Calculations on the reaction PH3(g) → PH2* + H* (dissociative adsorption) at the two atoms of one dimer (bare Si and bare Si) on clean Si(001)-2×1, strained by +3.0% in its plane (2.51 nm² cell) with r2SCAN+rVV10 yield a d(P–Si) at the TS (bond formed) of 2.28 Å, a d(H–Si) at the TS (bond formed) of 2.07 Å, a transition-state interatomic distance of the P–H bond broken in the reaction of 1.56 Å and a ν_i(TS), lower bound of 906 cm-1. With r2SCAN meta-GGA, we obtain for a Ga atom (bonded to 4 O; to 6 O without the defect; 2.22 Å from the defect) at an O vacancy (charge 0; the missing O was bonded to 2 In, 1 Ga and 1 Zn; nearest metals In at 1.8 Å, In at 1.9 Å, Ga at 2.2 Å, Zn at 2.5 Å and Ga at 3.6 Å) in amorphous In-Ga-Zn oxide (In:Ga:Zn = 1:3:2) (remark: not checked against measurements; a learned potential made the glass; with the core hole its sign may differ) an initial-state Ga 1s core-level binding energy shift relative to the Ga average in the defect-free film of -0.05 eV and an initial-state Ga 1s core-level binding energy shift relative to the same atom in the defect-free structure of 0.40 eV. Calculations on the reaction N-H* + Hf(MeCp)2Me2 → N-Hf(MeCp)2Me* + CH4 (with that N pulled off the surface in the product's settled form, so that the unit has no bond to the surface; Hf(MeCp)2Me2 = dimethylbis(methylcyclopentadienyl)hafnium) on AlN(0001) slab in which three of every four top aluminum atoms carry NH₂ and the fourth carries NH₃ (supercell area of 1.00 nm²) with rev-vdW-DF2//r2SCAN+rVV10 (remark: r2SCAN+rVV10 missed its lab check on barriers; the polar slab has an unscreened field; the saddle covers only part of the step) yield an E_a from the adsorbed state of 2.09 eV and a TS energy relative to separated reactants of 1.44 eV. With PBE0-D3(BJ), we obtain for the gas-phase reaction Sb(OEt)3 + HF → SbF(OEt)2 + EtOH (remark: not checked against measurements) a molar enthalpy of reaction, Δ_rH_m, at 298 K of -37.1 kJ/mol and a reaction entropy change at 298 K, 1 bar of 31 J/(mol K). With LC-ωPBE-D3(BJ)/SMD//B3LYP-D4 with no outer waters, we obtain for the aqueous conversion of [Ti(C5H8NO2)(OH)3(H2O)] (distorted octahedral, singlet, ligand bound by 1 amine N and 1 carboxyl O) to [Ti(C5H9NO2)(OH)4] (trigonal bipyramidal, singlet, ligand bound by 1 carboxyl O, protonated at amine N) (balanced by liquid water; ligand, in any protonation state: L-prolinate) (remark: not checked against measurements) a standard Gibbs free energy change at 25 °C of 20.5 kJ/mol. Calculations on RuAl(110) / TiN(111) (Ti-terminated) coincidence interface containing interstitial B (one solute per 1.64 nm² of interface, lattice-matched at 13:21 surface cells with a 11.3° twist, mismatch strain of 1.7% and -1.2% taken up by TiN) with r2SCAN meta-GGA (remark: not checked against measurements; an idealized interface, with no sites tried inside the TiN) yield a most negative segregation energy from an interstitial site in bulk RuAl (negative if segregation is favoured) of -1.05 eV. With optB88-vdW//rev-vdW-DF2, we obtain for the reaction Ir(EtCp)(CO)2* + O* → Ir(CO)2* + cyclo[C(CH2CH3)(O)CHCHCHCH]* on Ir(111) (remark: the same calculation in rev-vdW-DF2 missed its lab check; the saddle is only one stage's, and another may be higher; a lower path, on which other bonds change too, may exist; a much lower path may exist; DFT didn't follow the whole path) an E_a relative to separately adsorbed reactants of 1.57 eV. With HSE06 (partly with r2SCAN force constants) + T-matrix and Boltzmann transport, we obtain for Se substituting for C in 4H-SiC (polytype 4H, site C_h, charge state 0, N_def = 1E20 cm^-3) (remark: the same calculation in r2SCAN missed its lab check; from a small supercell, whose images affect the defect strongly) a κ_L (⊥ c, 300 K) of 181 W/mK and a κ_ph(300 K) along c of 162 W/mK.